In<sub>5</sub>Ga<sub>2</sub>As<sub>7</sub> (space group R3m), Ge atom occupying a Ga lattice site (site 1 of 2), 16.7% Ge by BEEF-vdW → theoretical gap between filled and empty levels 0.000 eV
SrIr4In6 (space group I-42m), (001) surface, 10.0 Å film by MS0 → work function 4.17 eV
LiBa<sub>2</sub>PtO<sub>6</sub> (space group Fm-3m), neutral vacant Li site, 40-atom cell, from the pure elements by PBEsol → formation energy 4.64 eV
Zr<sub>4</sub>NiCu (space group P4/mcc), (101)-oriented surface, 8.0 Å film by r2SCAN → theoretical band gap 0.00 eV